Relaxed structures from a DFT study of the reaction SnH4(g) + H* → SnH3* + H2(g) (exchange with a surface group; the molecule's Sn atom gives one of its own H atoms to the leaving group, and takes the surface's) at a surface Si atom on H-covered Si(111)

They can include metastable forms, forms that only their symmetry keeps from distorting, and reference structures, such as a clean host or a free molecule. Many lattices were held, and may come from another functional. Learned potentials proposed many of the starting structures, and made any amorphous part.

A slab (22 H, 72 Si and 1 Sn atoms), relaxed in r2SCAN+rVV10 with the first 27 atoms held:
95
Lattice="11.5311 0 0 -5.7655 9.9862 0 0 0 30" pbc="T T F"
H 0 0 6
H 3.844 0 6
H 7.687 0 6
H -1.922 3.329 6
H 1.922 3.329 6
H 5.765 3.329 6
H -3.844 6.657 6
H 0 6.657 6
H 3.844 6.657 6
Si 0 0 7.49
Si 3.844 0 7.49
Si 7.687 0 7.49
Si -1.922 3.329 7.49
Si 1.922 3.329 7.49
Si 5.765 3.329 7.49
Si -3.844 6.657 7.49
Si 0 6.657 7.49
Si 3.844 6.657 7.49
Si 0 2.219 8.275
Si 3.844 2.219 8.275
Si 7.687 2.219 8.275
Si -1.922 5.548 8.275
Si 1.922 5.548 8.275
Si 5.766 5.548 8.275
Si -3.844 8.877 8.275
Si 0 8.877 8.275
Si 3.844 8.877 8.275
Si 0.001 2.219 10.623
Si 3.845 2.218 10.622
Si 7.688 2.218 10.622
Si -1.921 5.547 10.623
Si 1.924 5.547 10.623
Si 5.767 5.548 10.622
Si -3.841 8.876 10.622
Si 0.002 8.876 10.623
Si 3.844 8.876 10.622
Si 1.924 1.108 11.405
Si 5.768 1.108 11.407
Si 9.611 1.108 11.407
Si 0.002 4.438 11.409
Si 3.847 4.437 11.406
Si 7.688 4.437 11.406
Si -1.919 7.765 11.409
Si 1.923 7.765 11.409
Si 5.767 7.767 11.405
Si 1.925 1.107 13.755
Si 5.769 1.107 13.759
Si 9.612 1.106 13.758
Si 0.003 4.438 13.761
Si 3.848 4.436 13.757
Si 7.69 4.436 13.757
Si -1.917 7.763 13.761
Si 1.923 7.763 13.762
Si 5.768 7.767 13.756
Si -1.919 3.325 14.54
Si 1.927 3.325 14.539
Si 5.77 3.326 14.545
Si -3.842 6.655 14.541
Si 3.848 6.655 14.541
Si -5.761 9.985 14.542
Si -1.919 9.984 14.543
Si 1.925 9.983 14.546
Si 0.003 6.654 14.556
Si 0.009 0 16.892
Si 1.927 3.324 16.888
Si 5.77 3.325 16.896
Si 9.612 3.322 16.888
Si -3.842 6.655 16.889
Si 0 6.654 16.913
Si 3.851 6.657 16.891
Si -1.918 9.984 16.894
Si 1.927 9.982 16.897
Si 1.932 5.542 17.648
Si 0.005 2.219 17.651
Si 3.847 2.217 17.656
Si 7.692 2.215 17.655
Si -1.928 5.537 17.654
Si 5.77 5.545 17.654
Si -3.838 8.872 17.654
Si 0.003 8.879 17.66
Si 3.854 8.876 17.651
H 0.005 2.223 19.147
H -1.954 5.523 19.147
H 1.951 5.518 19.143
H 5.775 5.547 19.15
H -3.84 8.871 19.15
H 3.862 8.876 19.145
H 3.843 2.221 19.152
H 7.697 2.216 19.151
H -0.005 8.9 19.154
H -0.336 6.609 20.806
H 2.042 8.017 21.091
Sn 1.024 6.85 21.807
H 1.871 5.38 21.977
H 0.519 7.386 23.347

A slab (22 H, 72 Si and 1 Sn atoms), relaxed in r2SCAN+rVV10 with the first 27 atoms held:
95
Lattice="11.5311 0 0 -5.7655 9.9862 0 0 0 30" pbc="T T F"
H 0 0 6
H 3.844 0 6
H 7.687 0 6
H -1.922 3.329 6
H 1.922 3.329 6
H 5.765 3.329 6
H -3.844 6.657 6
H 0 6.657 6
H 3.844 6.657 6
Si 0 0 7.49
Si 3.844 0 7.49
Si 7.687 0 7.49
Si -1.922 3.329 7.49
Si 1.922 3.329 7.49
Si 5.765 3.329 7.49
Si -3.844 6.657 7.49
Si 0 6.657 7.49
Si 3.844 6.657 7.49
Si 0 2.219 8.275
Si 3.844 2.219 8.275
Si 7.687 2.219 8.275
Si -1.922 5.548 8.275
Si 1.922 5.548 8.275
Si 5.766 5.548 8.275
Si -3.844 8.877 8.275
Si 0 8.877 8.275
Si 3.844 8.877 8.275
Si 0.001 2.219 10.623
Si 3.845 2.219 10.622
Si 7.689 2.219 10.623
Si -1.921 5.548 10.623
Si 1.924 5.548 10.623
Si 5.767 5.549 10.622
Si -3.842 8.876 10.622
Si 0.001 8.877 10.623
Si 3.845 8.877 10.622
Si 1.924 1.109 11.405
Si 5.767 1.11 11.408
Si 9.611 1.109 11.407
Si 0.002 4.438 11.407
Si 3.847 4.438 11.406
Si 7.689 4.438 11.407
Si -1.92 7.767 11.407
Si 1.924 7.767 11.407
Si 5.767 7.768 11.406
Si 1.925 1.107 13.756
Si 5.769 1.11 13.759
Si 9.613 1.109 13.759
Si 0.003 4.437 13.758
Si 3.848 4.438 13.758
Si 7.69 4.438 13.758
Si -1.92 7.766 13.759
Si 1.924 7.766 13.759
Si 5.768 7.768 13.758
Si 0.005 0 14.544
Si 7.691 -0.001 14.543
Si -1.919 3.328 14.541
Si 1.927 3.326 14.538
Si 5.769 3.328 14.546
Si -3.842 6.657 14.543
Si 0.003 6.657 14.544
Si 3.847 6.657 14.542
Si -1.918 9.985 14.544
Si 0.008 0.001 16.894
Si 3.848 0.001 16.895
Si 7.696 0.002 16.894
Si -1.918 3.325 16.891
Si 1.926 3.325 16.886
Si 5.769 3.329 16.898
Si -3.843 6.657 16.893
Si 0.002 6.656 16.895
Si 3.849 6.66 16.892
Si -1.922 5.544 17.65
Si 1.928 5.543 17.641
Si 0.006 2.22 17.654
Si 3.847 2.22 17.658
Si 7.692 2.22 17.656
Si 5.767 5.548 17.659
Si -3.837 8.874 17.656
Si 0.007 8.878 17.65
Si 3.853 8.879 17.653
H 0.008 2.228 19.149
H -1.933 5.538 19.145
H 1.929 5.527 19.137
H 0.008 8.885 19.148
H 3.85 8.881 19.147
H 3.84 2.223 19.153
H 7.696 2.219 19.151
H 5.767 5.552 19.155
H -3.832 8.87 19.151
H 0.112 6.846 20.691
H -0.167 6.357 21.212
H 1.818 4.934 21.839
Sn 2.027 6.691 21.947
H 0.952 6.761 23.357

A slab (22 H, 72 Si and 1 Sn atoms), relaxed in r2SCAN+rVV10 with the first 27 atoms held:
95
Lattice="11.5311 0 0 -5.7655 9.9862 0 0 0 30" pbc="T T F"
H 0 0 6
H 3.844 0 6
H 7.687 0 6
H -1.922 3.329 6
H 1.922 3.329 6
H 5.765 3.329 6
H -3.844 6.657 6
H 0 6.657 6
H 3.844 6.657 6
Si 0 0 7.49
Si 3.844 0 7.49
Si 7.687 0 7.49
Si -1.922 3.329 7.49
Si 1.922 3.329 7.49
Si 5.765 3.329 7.49
Si -3.844 6.657 7.49
Si 0 6.657 7.49
Si 3.844 6.657 7.49
Si 0 2.219 8.275
Si 3.844 2.219 8.275
Si 7.687 2.219 8.275
Si -1.922 5.548 8.275
Si 1.922 5.548 8.275
Si 5.766 5.548 8.275
Si -3.844 8.877 8.275
Si 0 8.877 8.275
Si 3.844 8.877 8.275
Si 0 2.218 10.621
Si 3.844 2.22 10.625
Si 7.688 2.218 10.621
Si -1.922 5.542 10.624
Si 1.925 5.545 10.625
Si 5.764 5.546 10.625
Si -3.847 8.878 10.622
Si 0.003 8.88 10.622
Si 3.843 8.877 10.62
Si 1.921 1.112 11.409
Si 5.767 1.114 11.411
Si 9.61 1.109 11.406
Si 0.003 4.434 11.408
Si 3.847 4.436 11.42
Si 7.685 4.433 11.41
Si -1.921 7.766 11.389
Si 1.925 7.765 11.405
Si 5.762 7.766 11.407
Si -1.919 7.768 13.732
Si 1.921 1.114 13.762
Si 5.768 1.114 13.764
Si 9.61 1.108 13.757
Si 0.005 4.432 13.76
Si 3.848 4.433 13.778
Si 7.684 4.428 13.763
Si 1.922 7.765 13.755
Si 5.758 7.767 13.759
Si 0 0 14.545
Si -1.919 3.326 14.544
Si -3.839 6.657 14.509
Si -0.005 6.657 14.523
Si -1.921 9.98 14.522
Si 1.923 9.983 14.539
Si 1.925 3.329 14.568
Si 5.768 3.326 14.586
Si 3.84 6.654 14.557
Si -3.827 6.666 16.85
Si 0.001 -0.001 16.895
Si -1.918 3.324 16.893
Si 1.927 3.33 16.927
Si -0.009 6.66 16.864
Si 3.819 6.665 16.917
Si -1.921 9.983 16.862
Si 1.919 9.981 16.887
Si 5.77 3.309 16.962
Si -1.923 5.547 17.639
Si 5.775 5.566 17.597
Si -3.837 8.874 17.637
Si -0.007 8.873 17.639
Si 0.001 2.216 17.665
Si 3.836 2.191 17.685
Si 7.71 2.201 17.677
Si 1.891 5.556 17.674
Si 3.842 8.886 17.665
H -1.934 5.57 19.134
H 6.001 5.887 19.109
H -3.824 8.853 19.132
H -0.019 8.874 19.134
H 3.811 2.058 19.168
H -0.01 2.206 19.16
H 7.754 2.162 19.168
H 1.787 5.624 19.159
H 3.838 8.895 19.16
H 3.891 4.536 19.565
H 6.085 3.612 20.351
Sn 5.126 5.056 20.732
H 3.844 2.725 21.687
H 3.673 3.085 22.321

A slab (22 H, 72 Si and 1 Sn atoms), relaxed in r2SCAN+rVV10 with the first 27 atoms held:
95
Lattice="11.5311 0 0 -5.7655 9.9862 0 0 0 30" pbc="T T F"
H 0 0 6
H 3.844 0 6
H 7.687 0 6
H -1.922 3.329 6
H 1.922 3.329 6
H 5.765 3.329 6
H -3.844 6.657 6
H 0 6.657 6
H 3.844 6.657 6
Si 0 0 7.49
Si 3.844 0 7.49
Si 7.687 0 7.49
Si -1.922 3.329 7.49
Si 1.922 3.329 7.49
Si 5.765 3.329 7.49
Si -3.844 6.657 7.49
Si 0 6.657 7.49
Si 3.844 6.657 7.49
Si 0 2.219 8.275
Si 3.844 2.219 8.275
Si 7.687 2.219 8.275
Si -1.922 5.548 8.275
Si 1.922 5.548 8.275
Si 5.766 5.548 8.275
Si -3.844 8.877 8.275
Si 0 8.877 8.275
Si 3.844 8.877 8.275
Si 0 2.218 10.621
Si 3.844 2.22 10.624
Si 7.688 2.218 10.621
Si -1.921 5.543 10.624
Si 1.924 5.546 10.625
Si 5.763 5.545 10.624
Si -3.845 8.88 10.622
Si 0.004 8.879 10.622
Si 3.845 8.877 10.62
Si 1.922 1.113 11.411
Si 5.767 1.112 11.409
Si 9.61 1.109 11.405
Si 0.004 4.433 11.411
Si 3.843 4.435 11.419
Si 7.686 4.435 11.408
Si -1.92 7.767 11.391
Si 1.927 7.766 11.406
Si 5.765 7.766 11.403
Si -1.922 7.769 13.733
Si 1.922 1.115 13.765
Si 5.768 1.114 13.761
Si 9.611 1.107 13.756
Si 0.006 4.428 13.764
Si 3.841 4.432 13.777
Si 7.684 4.433 13.759
Si 1.93 7.768 13.757
Si 5.768 7.765 13.752
Si 7.689 0 14.544
Si 9.609 3.325 14.542
Si -3.836 6.657 14.52
Si -0.001 6.657 14.51
Si -5.764 9.982 14.539
Si -1.919 9.982 14.526
Si 1.923 3.327 14.589
Si 5.765 3.329 14.567
Si 3.85 6.655 14.551
Si 3.844 0.002 16.868
Si 7.687 0 16.894
Si 5.762 3.331 16.926
Si 9.607 3.324 16.891
Si -3.834 6.66 16.861
Si -0.017 6.668 16.852
Si 3.87 6.667 16.908
Si -5.762 9.981 16.886
Si 1.919 3.31 16.966
Si -1.92 5.546 17.638
Si 1.917 5.57 17.593
Si -3.835 8.872 17.638
Si -0.004 8.876 17.639
Si -0.021 2.201 17.676
Si 3.855 2.196 17.692
Si 7.69 2.216 17.664
Si 5.797 5.558 17.669
Si 3.846 8.885 17.662
H -1.914 5.568 19.132
H 1.701 5.948 19.105
H -3.827 8.865 19.133
H -0.013 8.852 19.134
H 3.88 2.075 19.176
H -0.067 2.155 19.166
H 7.706 2.207 19.159
H 5.891 5.621 19.155
H 3.849 8.889 19.157
H 3.756 4.547 19.598
H 1.504 3.68 20.321
Sn 2.489 5.102 20.718
H -1.066 7.281 21.532
H -0.505 6.883 21.817

A slab (22 H, 72 Si and 1 Sn atoms), relaxed in r2SCAN+rVV10 with the first 27 atoms held:
95
Lattice="11.5311 0 0 -5.7655 9.9862 0 0 0 30" pbc="T T F"
H 0 0 6
H 3.844 0 6
H 7.687 0 6
H -1.922 3.329 6
H 1.922 3.329 6
H 5.765 3.329 6
H -3.844 6.657 6
H 0 6.657 6
H 3.844 6.657 6
Si 0 0 7.49
Si 3.844 0 7.49
Si 7.687 0 7.49
Si -1.922 3.329 7.49
Si 1.922 3.329 7.49
Si 5.765 3.329 7.49
Si -3.844 6.657 7.49
Si 0 6.657 7.49
Si 3.844 6.657 7.49
Si 0 2.219 8.275
Si 3.844 2.219 8.275
Si 7.687 2.219 8.275
Si -1.922 5.548 8.275
Si 1.922 5.548 8.275
Si 5.766 5.548 8.275
Si -3.844 8.877 8.275
Si 0 8.877 8.275
Si 3.844 8.877 8.275
Si 0 2.22 10.624
Si 3.844 2.218 10.621
Si 7.688 2.218 10.621
Si -1.919 5.545 10.625
Si 1.922 5.546 10.625
Si 5.766 5.544 10.623
Si -3.841 8.88 10.621
Si 0 8.877 10.621
Si 3.841 8.879 10.622
Si 1.923 1.113 11.411
Si 5.767 1.109 11.406
Si 9.609 1.112 11.41
Si 0.004 4.435 11.419
Si 3.843 4.433 11.409
Si 7.69 4.435 11.408
Si -1.919 7.765 11.404
Si 1.919 7.767 11.406
Si 5.767 7.768 11.39
Si 5.769 7.772 13.732
Si 1.923 1.115 13.764
Si 5.767 1.109 13.757
Si 9.609 1.115 13.763
Si 0.006 4.434 13.776
Si 3.842 4.43 13.762
Si 7.692 4.433 13.76
Si -1.922 7.766 13.754
Si 1.917 7.77 13.757
Si 7.689 0.001 14.546
Si 5.769 3.327 14.545
Si 3.85 6.659 14.505
Si 7.682 6.658 14.521
Si -5.764 9.984 14.529
Si -1.92 9.984 14.537
Si -1.918 3.331 14.567
Si 1.926 3.328 14.584
Si -0.002 6.658 14.552
Si 3.862 6.669 16.844
Si 0.002 0.002 16.872
Si 7.689 0.001 16.897
Si -1.916 3.332 16.926
Si 5.77 3.324 16.894
Si -0.024 6.666 16.912
Si 7.678 6.66 16.862
Si -1.923 9.98 16.884
Si 1.929 3.309 16.959
Si 5.763 5.549 17.636
Si 1.932 5.567 17.591
Si -3.848 8.872 17.638
Si 3.851 8.875 17.638
Si -0.006 2.198 17.691
Si 3.867 2.2 17.676
Si 7.69 2.218 17.666
Si -1.952 5.558 17.671
Si -0.001 8.885 17.663
H 5.748 5.574 19.132
H 2.197 5.937 19.097
H 3.859 8.846 19.134
H -3.85 8.865 19.134
H -0.026 2.085 19.176
H 3.91 2.157 19.166
H 7.676 2.209 19.161
H -2.048 5.618 19.156
H -0.008 8.892 19.158
H 0.119 4.58 19.537
H 2.328 3.69 20.344
Sn 1.353 5.13 20.7
H 3.89 5.419 25.762
H 3.45 4.886 26.035

A slab (22 H, 72 Si and 1 Sn atoms), relaxed in r2SCAN+rVV10 with the first 27 atoms held:
95
Lattice="11.5311 0 0 -5.7655 9.9862 0 0 0 30" pbc="T T F"
H 0 0 6
H 3.844 0 6
H 7.687 0 6
H -1.922 3.329 6
H 1.922 3.329 6
H 5.765 3.329 6
H -3.844 6.657 6
H 0 6.657 6
H 3.844 6.657 6
Si 0 0 7.49
Si 3.844 0 7.49
Si 7.687 0 7.49
Si -1.922 3.329 7.49
Si 1.922 3.329 7.49
Si 5.765 3.329 7.49
Si -3.844 6.657 7.49
Si 0 6.657 7.49
Si 3.844 6.657 7.49
Si 0 2.219 8.275
Si 3.844 2.219 8.275
Si 7.687 2.219 8.275
Si -1.922 5.548 8.275
Si 1.922 5.548 8.275
Si 5.766 5.548 8.275
Si -3.844 8.877 8.275
Si 0 8.877 8.275
Si 3.844 8.877 8.275
Si 0 2.218 10.623
Si 3.845 2.219 10.623
Si 7.688 2.219 10.623
Si -1.921 5.547 10.624
Si 1.923 5.547 10.624
Si 5.767 5.548 10.623
Si -3.843 8.877 10.622
Si 0.001 8.877 10.623
Si 3.845 8.877 10.623
Si 1.923 1.109 11.406
Si 5.767 1.11 11.408
Si 9.61 1.11 11.409
Si 0.001 4.437 11.407
Si 3.846 4.438 11.407
Si 7.688 4.437 11.408
Si -1.92 7.766 11.407
Si 1.924 7.767 11.407
Si 5.767 7.768 11.406
Si 1.923 1.108 13.758
Si 5.768 1.11 13.76
Si 9.61 1.11 13.761
Si 0 4.436 13.759
Si 3.847 4.437 13.758
Si 7.689 4.437 13.761
Si -1.922 7.767 13.758
Si 1.923 7.768 13.758
Si 5.768 7.769 13.758
Si 0.002 0 14.543
Si 3.846 -0.001 14.541
Si -1.92 3.328 14.548
Si 1.924 3.328 14.54
Si 5.767 3.328 14.548
Si -3.842 6.657 14.541
Si 0.002 6.656 14.54
Si 3.846 6.657 14.539
Si 1.924 9.985 14.547
Si 7.689 -0.001 16.899
Si -1.92 3.329 16.9
Si 1.925 3.331 16.891
Si 5.767 3.329 16.9
Si -3.842 6.659 16.891
Si 0.003 6.656 16.891
Si 3.845 6.656 16.889
Si -5.762 9.985 16.893
Si -1.921 9.985 16.891
Si 0.005 2.219 17.655
Si 3.845 2.217 17.655
Si 7.689 2.218 17.661
Si -1.921 5.55 17.655
Si 1.926 5.548 17.661
Si 5.767 5.55 17.655
Si -3.84 8.876 17.654
Si 0 8.875 17.655
Si 3.848 8.875 17.655
H -1.924 5.558 19.15
H -3.838 8.876 19.149
H 3.855 8.871 19.15
H 0.013 2.216 19.15
H 3.838 2.212 19.151
H 7.688 2.217 19.157
H 5.766 5.559 19.15
H -0.007 8.871 19.15
Sn 1.932 5.562 20.24
H 0.485 4.879 20.842
H 2.062 7.164 20.826
H 3.254 4.667 20.854
H 5.887 7.42 25.152
H 5.458 6.979 25.568

A slab (22 H, 72 Si and 1 Sn atoms), relaxed in r2SCAN+rVV10 with the first 27 atoms held:
95
Lattice="11.5311 0 0 -5.7655 9.9862 0 0 0 30" pbc="T T F"
H 0 0 6
H 3.844 0 6
H 7.687 0 6
H -1.922 3.329 6
H 1.922 3.329 6
H 5.765 3.329 6
H -3.844 6.657 6
H 0 6.657 6
H 3.844 6.657 6
Si 0 0 7.49
Si 3.844 0 7.49
Si 7.687 0 7.49
Si -1.922 3.329 7.49
Si 1.922 3.329 7.49
Si 5.765 3.329 7.49
Si -3.844 6.657 7.49
Si 0 6.657 7.49
Si 3.844 6.657 7.49
Si 0 2.219 8.275
Si 3.844 2.219 8.275
Si 7.687 2.219 8.275
Si -1.922 5.548 8.275
Si 1.922 5.548 8.275
Si 5.766 5.548 8.275
Si -3.844 8.877 8.275
Si 0 8.877 8.275
Si 3.844 8.877 8.275
Si 0 2.219 10.622
Si 3.844 2.219 10.622
Si 7.688 2.219 10.622
Si -1.921 5.548 10.623
Si 1.923 5.547 10.623
Si 5.766 5.548 10.622
Si -3.842 8.876 10.623
Si 0.001 8.876 10.623
Si 3.844 8.876 10.622
Si 1.922 1.109 11.406
Si 5.767 1.109 11.407
Si 9.611 1.109 11.406
Si 0.002 4.438 11.408
Si 3.846 4.437 11.407
Si 7.688 4.438 11.407
Si -1.92 7.766 11.408
Si 1.923 7.766 11.408
Si 5.767 7.767 11.406
Si 1.923 1.108 13.757
Si 5.768 1.108 13.758
Si 9.612 1.108 13.757
Si 0.003 4.438 13.76
Si 3.846 4.437 13.758
Si 7.69 4.437 13.758
Si -1.919 7.765 13.759
Si 1.924 7.765 13.76
Si 5.767 7.767 13.757
Si -1.919 3.327 14.541
Si 1.925 3.327 14.543
Si 5.768 3.327 14.544
Si -3.842 6.657 14.541
Si 0.003 6.656 14.549
Si 3.847 6.656 14.543
Si -5.763 9.985 14.544
Si -1.92 9.985 14.541
Si 1.925 9.985 14.542
Si 3.846 0 16.89
Si -1.919 3.325 16.891
Si 1.925 3.327 16.893
Si 5.769 3.327 16.894
Si -3.842 6.657 16.89
Si 0.003 6.657 16.903
Si 3.847 6.655 16.893
Si -5.762 9.984 16.895
Si 1.926 9.985 16.891
Si -1.924 5.544 17.65
Si 0.004 2.217 17.655
Si 3.847 2.218 17.654
Si 7.692 2.217 17.653
Si 1.928 5.544 17.657
Si 5.769 5.547 17.654
Si -3.839 8.875 17.656
Si 0.003 8.881 17.653
Si 3.847 8.874 17.655
H 3.847 2.214 19.149
H 7.694 2.216 19.149
H -1.94 5.536 19.144
H 5.773 5.548 19.15
H 0.001 8.897 19.147
H 0.003 2.219 19.15
H 1.938 5.538 19.152
H -3.837 8.874 19.151
H 3.846 8.875 19.151
H -0.231 5.064 21.327
H -1.622 7.479 21.335
H 1.161 7.476 21.306
Sn -0.225 6.673 21.893
H -0.205 6.677 23.6

A slab (22 H, 72 Si and 1 Sn atoms), relaxed in r2SCAN+rVV10 with the first 27 atoms held:
95
Lattice="11.5311 0 0 -5.7655 9.9862 0 0 0 30" pbc="T T F"
H 0 0 6
H 3.844 0 6
H 7.687 0 6
H -1.922 3.329 6
H 1.922 3.329 6
H 5.765 3.329 6
H -3.844 6.657 6
H 0 6.657 6
H 3.844 6.657 6
Si 0 0 7.49
Si 3.844 0 7.49
Si 7.687 0 7.49
Si -1.922 3.329 7.49
Si 1.922 3.329 7.49
Si 5.765 3.329 7.49
Si -3.844 6.657 7.49
Si 0 6.657 7.49
Si 3.844 6.657 7.49
Si 0 2.219 8.275
Si 3.844 2.219 8.275
Si 7.687 2.219 8.275
Si -1.922 5.548 8.275
Si 1.922 5.548 8.275
Si 5.766 5.548 8.275
Si -3.844 8.877 8.275
Si 0 8.877 8.275
Si 3.844 8.877 8.275
Si 0 2.218 10.622
Si 3.844 2.219 10.623
Si 7.688 2.219 10.622
Si -1.92 5.546 10.623
Si 1.924 5.547 10.623
Si 5.766 5.548 10.623
Si -3.844 8.877 10.623
Si 0.001 8.875 10.623
Si 3.845 8.876 10.622
Si 1.922 1.11 11.408
Si 5.767 1.108 11.406
Si 9.61 1.109 11.407
Si 0.002 4.436 11.408
Si 3.845 4.437 11.409
Si 7.689 4.437 11.406
Si -1.922 7.766 11.404
Si 1.925 7.766 11.408
Si 5.766 7.767 11.408
Si 1.922 1.11 13.76
Si 5.767 1.107 13.757
Si 9.611 1.108 13.759
Si 0.003 4.436 13.759
Si 3.845 4.437 13.761
Si 7.69 4.437 13.758
Si -1.923 7.767 13.753
Si 1.925 7.765 13.759
Si 5.765 7.766 13.76
Si -1.919 3.327 14.544
Si 5.769 3.326 14.541
Si -3.842 6.656 14.541
Si -0.001 6.657 14.534
Si -5.764 9.985 14.545
Si -1.921 9.984 14.54
Si 1.924 9.984 14.543
Si 1.924 3.328 14.551
Si 3.845 6.655 14.551
Si -1.919 3.327 16.894
Si 1.925 3.328 16.905
Si 5.769 3.325 16.889
Si -3.843 6.656 16.89
Si -0.004 6.659 16.881
Si 3.846 6.655 16.904
Si -5.765 9.985 16.895
Si -1.921 9.985 16.888
Si 1.924 9.983 16.894
Si 1.914 5.553 17.649
Si 0 8.875 17.65
Si 0.002 2.217 17.661
Si 3.851 2.214 17.654
Si 7.69 2.216 17.653
Si -1.92 5.547 17.65
Si 5.772 5.542 17.654
Si -3.842 8.874 17.653
Si 3.846 8.875 17.66
H 3.87 2.2 19.148
H 7.687 2.218 19.149
H 5.791 5.533 19.149
H -1.916 5.553 19.146
H 1.878 5.574 19.142
H -3.838 8.874 19.148
H -0.003 8.869 19.146
H -0.003 2.213 19.157
H 3.846 8.881 19.156
H 2.605 3.579 20.974
H 3.963 6.017 21.005
Sn 3.212 4.825 21.968
H 1.926 5.531 22.838
H 4.35 4.173 23.061

A slab (20 H, 72 Si and 1 Sn atoms), relaxed in r2SCAN+rVV10 with the first 27 atoms held:
93
Lattice="11.5311 0 0 -5.7655 9.9862 0 0 0 30" pbc="T T F"
H 0 0 6
H 3.844 0 6
H 7.687 0 6
H -1.922 3.329 6
H 1.922 3.329 6
H 5.765 3.329 6
H -3.844 6.657 6
H 0 6.657 6
H 3.844 6.657 6
Si 0 0 7.49
Si 3.844 0 7.49
Si 7.687 0 7.49
Si -1.922 3.329 7.49
Si 1.922 3.329 7.49
Si 5.765 3.329 7.49
Si -3.844 6.657 7.49
Si 0 6.657 7.49
Si 3.844 6.657 7.49
Si 0 2.219 8.275
Si 3.844 2.219 8.275
Si 7.687 2.219 8.275
Si -1.922 5.548 8.275
Si 1.922 5.548 8.275
Si 5.766 5.548 8.275
Si -3.844 8.877 8.275
Si 0 8.877 8.275
Si 3.844 8.877 8.275
Si 0.001 2.218 10.622
Si 3.845 2.217 10.622
Si 7.689 2.218 10.622
Si -1.921 5.546 10.623
Si 1.924 5.546 10.623
Si 5.767 5.547 10.622
Si -3.842 8.875 10.621
Si 0.002 8.875 10.623
Si 3.845 8.876 10.622
Si 1.924 1.107 11.405
Si 5.768 1.108 11.407
Si 9.611 1.108 11.408
Si 0.002 4.436 11.408
Si 3.847 4.436 11.407
Si 7.689 4.436 11.408
Si -1.92 7.765 11.405
Si 1.925 7.765 11.407
Si 5.768 7.766 11.405
Si 1.925 1.106 13.756
Si 5.769 1.107 13.759
Si 9.611 1.106 13.759
Si 0.002 4.434 13.759
Si 3.847 4.435 13.758
Si 7.69 4.434 13.759
Si -1.92 7.764 13.755
Si 1.924 7.764 13.758
Si 5.769 7.765 13.755
Si -1.919 3.325 14.546
Si 1.925 3.324 14.541
Si 5.768 3.326 14.546
Si -3.841 6.654 14.54
Si 0.002 6.654 14.542
Si 3.848 6.654 14.541
Si -5.762 9.983 14.54
Si -1.919 9.982 14.54
Si 1.924 9.982 14.545
Si -1.918 3.325 16.898
Si 1.927 3.326 16.891
Si 5.77 3.324 16.898
Si -3.84 6.654 16.89
Si 0.005 6.651 16.892
Si 3.845 6.651 16.892
Si -5.76 9.982 16.889
Si -1.917 9.981 16.889
Si 1.926 9.981 16.897
Si 0.006 2.214 17.654
Si 3.847 2.213 17.653
Si 7.692 2.214 17.658
Si -1.919 5.545 17.656
Si 1.926 5.542 17.663
Si 5.77 5.545 17.655
Si -3.838 8.872 17.652
Si 0.003 8.871 17.655
Si 3.851 8.871 17.654
H 0.01 2.209 19.15
H 3.844 2.205 19.149
H -3.839 8.872 19.147
H 3.858 8.874 19.149
H 7.692 2.213 19.154
H -1.924 5.549 19.152
H 5.773 5.551 19.15
H -0.004 8.87 19.151
Sn 1.925 5.547 20.241
H 3.25 4.646 20.842
H 0.483 4.853 20.846
H 2.045 7.147 20.834
